When a single N-for-O substitution in an amorphous oxide with cation composition In:Ga:Zn = 2:1:1 (O site, d(O–Zn) = 1.92, 2.02 Å and d(O–In) = 2.09, 2.15 Å in the pristine structure) is calculated with DD-PBE0 (remark: a learned potential made the glass; not checked against measurements, and a related check on crystals missed; a single hole may be bound too weakly; one site in one model), the donor ionization energy (0/+) is 0.95 eV, the Ec − ε(-/0) is 1.50 eV, the ε(0/+) − Ev is 2.12 eV and the acceptor ionization energy (-/0) is 1.57 eV.
When interstitial O near the interface of amorphous SiO2 on amorphous InGaZnO4 (2.9 Å into the amorphous InGaZnO4 from interface 2, bonded to 2 O + 1 Zn at charge +2, bonded to 1 In + 1 Si + 2 Zn at charge -2) is calculated with TASK (remark: one site in one model; the glass itself may hold the carrier; includes a wider rearrangement of the stack; not converged with the cell's size; an unsure charge correction; its depth differs with its charge; the same calculation in HSE06 missed its lab check), the defect level (0/-2) above EV of a-InGaZnO4 is 0.82 eV.
We ran HSE06 on r2SCAN geometries on an In atom (bonded to 6 O; 2.71 Å from the defect) at interstitial H (charge -1; as H on metal; nearest metals Ga at 1.6 Å, Ga at 2.6 Å, In at 2.7 Å, Zn at 2.9 Å and Ga at 3.0 Å) in InGaZnO4 with an amorphous structure (remark: such values missed their lab check, which had only other elements; a learned potential made the glass; usually not the lowest form at this charge) and found that its indium-115 quadrupolar coupling C_Q is 191 MHz.
We ran DD-PBE0 on HSE06 geometries on a boron interstitial in monoclinic hafnium(IV) oxide (charge +2, spin 1/2, about C1 symmetry, nucleus: O with 4 Hf at 2.11 to 2.26 Å, 3.01 Å from the atom with the most spin) (remark: this charge is never the stable one) and found that its ¹⁷O isotropic hyperfine coupling constant is -15.7 MHz, its ¹⁷O dipolar hyperfine coupling T (A∥ = a_iso + 2T) is -6.71 MHz, its ¹⁷O quadrupolar coupling constant CQ is 0.49 MHz and its spin density integrated over the atom's Voronoi cell is 0.054 electrons.